Simulation summary

When an O atom (bonded to 2 Ga and 2 Zn at 1.89 to 2.08 Å) in InGaZnO₄ in a low-density amorphous state at 4.75 g/cm³ (defect-free, quenched sample 7) is calculated with r²SCAN with semicore states (remark: such values missed their lab check; a learned potential made the glass), the quadrupole coupling C_Q of ¹⁷O is -2.98 MHz.